{"formula": "La2Rh", "sg": "R-3m", "xc": "r²SCAN", "cell length a [Å]": 4.247, "c-axis lattice parameter [Å]": 18.53, "ρ_calc [g/cc]": 6.552, "average nearest-neighbor distance ⟨d_NN⟩ [Å]": 2.874, "shortest Rh–X distance (X in the first shell) [Å]": 2.874, "longest Rh bond length in the first coordination shell [Å]": 2.874}